compound  case  method  remark  net spin on the atom (in its Voronoi cell) [electrons]
Si-I  S_Si-Bi_Si complex, charge 0, spin 1/2, about Cs symmetry, nucleus: Si with 4 Si at 2.36 to 2.37 Å, 5.87 Å from the atom with the most spin, mean of 2 alike  DD-PBE0 on HSE06 geometries  probably depends on the cell's size  0.008